HSE06@PBE gives Ga4TeSe2S in Cm (-2.4% biaxial strain in the (001) plane) a calculated smallest direct gap of 1.257 eV.

optB86b-vdW gives rutile (titanium dioxide) (at 5 GPa) a calculated smallest direct gap of 1.818 eV. Measurements on TiO2 (rutile, P42/mnm) at ambient pressure find a smallest direct gap of 3.2 eV.

GGA-PBE predicts that MgPbZnS3 in No. 156 (on the lattice of MgCdZnS3) has a calculated smallest direct gap of 1.537 eV.

GW (G₀W₀@PBE) gives barium titanate in No. 38 (+1.5% biaxial strain in the (001) plane) a calculated smallest direct gap of 4.463 eV. In experiments on unstrained BaTiO3 (tetragonal, P4mm), the smallest direct gap is 3.05 eV (single crystal, 298 K, from k^2 extrapolation, optical absorption edge).